diffusion Monte Carlo predicts that cubic SrTiO3 (No. 221) (at the r2SCAN geometry) has an energy of cohesion of 6.28 eV/atom.
DFT-r2SCAN predicts that CsCuZrS3 (No. 63) has an energy of cohesion of 4.68 eV/atom.
r²SCAN+rVV10 gives MnPS3 (No. 12) an energy of cohesion of 3.92 eV/atom.
r²SCAN+rVV10 gives BaSrTi2O6 (No. 225) an energy of cohesion of 6.61 eV/atom.
When MoO3 (Pnma) is measured, the cohesive energy is 2136 kJ/mol (orthorhombic, atomization energy at 0 K). diffusion Monte Carlo gives molybdite (MoO3) (lattice parameters and atomic positions from r2SCAN+rVV10) an energy of cohesion of 5.40 eV/atom.
When Y (P63/mmc) is measured, the cohesive energy is 424.7 kJ/mol (enthalpy of sublimation). DFT-r2SCAN predicts that hcp Y has an energy of cohesion of 4.13 eV/atom.
DFT-r2SCAN gives titanite (CaTiSiO5) (No. 15) an energy of cohesion of 6.53 eV/atom.
diffusion Monte Carlo predicts that otavite (CdCO3) (R-3c) (on the r2SCAN structure) has an energy of cohesion of 4.87 eV/atom.